Simulation summary

With r2SCAN meta-GGA, we obtain for interstitial Fe in Ta2V2C3 (C2/m) an interstitial iron binding energy of -3.17 eV, a change in cell volume induced by one extra iron atom of 12.4 Å3 and a change in total cell magnetisation on addition of one iron atom of 1.32 μB.